Computed values

monoclinic HfO2(001) after amination to coverages of 3.8 nm⁻² bridging NH2 and 3.8 nm⁻² bridging OH, Mo(CO)6 adsorbed, 1.06 nm² of surface per supercell; transition-state theory on ωB97M-V//r2SCAN+rVV10 (remark: not checked against measurements; the slab has a lower form); Arrhenius activation energy of molecular desorption (250 °C): 0.59 eV; log10 of the rate constant of molecular desorption in s⁻¹ (150 °C): 9.8; log10 of the rate constant of molecular desorption in s⁻¹ (250 °C): 11.2; log10 of the rate constant of molecular desorption in s⁻¹ (350 °C): 12.1; log10 of the rate constant of molecular desorption in s⁻¹ (450 °C): 12.7
a-Al2O3 with an OH site density of 7.2 sites/nm², bis(acetylacetonato)dioxomolybdenum adsorbed on a full inhibitor layer of aniline (bound by aniline + OH* → C6H6N* + H2O; 4.5 per nm²), 1.11 nm² of surface per supercell; transition-state theory on r2SCAN+rVV10 (remark: not checked against measurements; crowded by its periodic images; one patch of a glass that a learned potential made; the slab has a lower form; with estimated vibrations); Arrhenius activation energy of molecular desorption (250 °C): 0.72 eV; log10 of the prefactor of molecular desorption in s⁻¹ (250 °C): 18.6; log10 of the rate constant of molecular desorption in s⁻¹ (150 °C): 10.0; log10 of the rate constant of molecular desorption in s⁻¹ (250 °C): 11.7; log10 of the rate constant of molecular desorption in s⁻¹ (350 °C): 12.7
clean (100)-oriented TiN surface, (cyclopentadienyl)tris(dimethylamido)zirconium adsorbed, 1.16 nm² of surface per supercell; transition-state theory on optB88-vdW//r2SCAN+rVV10 (remark: not checked against measurements; crowded by its periodic images); Arrhenius activation energy of molecular desorption (250 °C): 2.13 eV; log10 of the rate constant of molecular desorption in s⁻¹ (150 °C): -2.0; log10 of the rate constant of molecular desorption in s⁻¹ (250 °C): 2.9; log10 of the rate constant of molecular desorption in s⁻¹ (350 °C): 6.2; log10 of the rate constant of molecular desorption in s⁻¹ (450 °C): 8.5
methylated amorphous SiO2 (a model of SiOCH), with 2.8 Si-CH3 and 1.4 OH per nm², tricarbonyl(trimethylenemethane)ruthenium adsorbed on a full inhibitor layer of (3-aminopropyl)triethoxysilane (bound by APTES + H* → SiC7H18NO2* + C2H6O; 0.7 per nm²), 1.45 nm² cell; transition-state theory on ωB97M-V//r2SCAN+rVV10 (remark: not checked against measurements; one patch of a glass that a learned potential made; the slab may have a lower form; with estimated vibrations); Arrhenius activation energy of molecular desorption (250 °C): 0.60 eV; log10 of the rate constant of molecular desorption in s⁻¹ (150 °C): 10.4; log10 of the rate constant of molecular desorption in s⁻¹ (250 °C): 11.8; log10 of the rate constant of molecular desorption in s⁻¹ (350 °C): 12.7
pristine W(110), H2O adsorbed on a full inhibitor layer of HCOOH (bound by HCOOH → CHO2* + ½ H2; 7.4 per nm²), 1.48 nm² of surface per supercell; transition-state theory on rev-vdW-DF2//r2SCAN+rVV10 (remark: r2SCAN+rVV10 missed its lab check on layers' densities and losses); Arrhenius activation energy of molecular desorption (250 °C): 0.42 eV; log10 of the rate constant of molecular desorption in s⁻¹ (150 °C): 10.5; log10 of the rate constant of molecular desorption in s⁻¹ (250 °C): 11.5; log10 of the rate constant of molecular desorption in s⁻¹ (350 °C): 12.2; log10 of the rate constant of molecular desorption in s⁻¹ (450 °C): 12.6
pristine Ru(0001), TiI4 adsorbed on a full inhibitor layer of aniline (bound by aniline → C6H6N* + ½ H2; 1.9 per nm²), 1.57 nm² of surface per supercell; transition-state theory on rev-vdW-DF2//r2SCAN+rVV10 (remark: not checked against measurements; with estimated vibrations); Arrhenius activation energy of molecular desorption (400 °C): 3.03 eV; log10 of the rate constant of molecular desorption in s⁻¹ (250 °C): -11.1; log10 of the rate constant of molecular desorption in s⁻¹ (400 °C): -4.5; log10 of the rate constant of molecular desorption in s⁻¹ (550 °C): -0.4
a-Si3N4 with 4.3 NH2/nm² and 4.3 NH/nm², Mo(CO)6 adsorbed on a full inhibitor layer of octylphosphonic acid (bound by OctPO3H2 + NH2* → PC8H18O3* + NH3; 4.3 per nm²), 1.16 nm² of surface per supercell; transition-state theory on HSE06-D3(BJ)//r2SCAN+rVV10 (remark: not checked against measurements; one patch of a glass that a learned potential made; the slab has a lower form; with estimated vibrations); Arrhenius activation energy of molecular desorption (250 °C): 0.41 eV; log10 of the rate constant of molecular desorption in s⁻¹ (150 °C): 11.6; log10 of the rate constant of molecular desorption in s⁻¹ (250 °C): 12.5
pristine Cu(111), (cyclopentadienyl)tris(dimethylamido)hafnium adsorbed on a full inhibitor layer of isopropanol (bound by iPrOH → C3H7O* + ½ H2; 3.4 per nm²), less one molecule per cell,, 1.48 nm² of surface per supercell; transition-state theory on r2SCAN+rVV10 (remark: not checked against measurements; with estimated vibrations); Arrhenius activation energy of molecular desorption (250 °C): 0.99 eV; log10 of the prefactor of molecular desorption in s⁻¹ (250 °C): 19.1; log10 of the rate constant of molecular desorption in s⁻¹ (150 °C): 7.3; log10 of the rate constant of molecular desorption in s⁻¹ (250 °C): 9.6; log10 of the rate constant of molecular desorption in s⁻¹ (350 °C): 11.1